First-principles data

Crystal & Symmetry & Theory & Pugh's ratio B/G & Longitudinal speed of sound [km s⁻¹] & Shear sound velocity [km s⁻¹] & Debye velocity [km s⁻¹] & Θ$_{D}$ [K] & κ$_{min}$ [W m⁻¹ K⁻¹] \\
\hline
ZnFe2(AsO4)2(OH)2 & P21/c & r2SCAN+U & 1.96 & 6.22 & 3.43 & 3.82 & 511 & 1.5 \\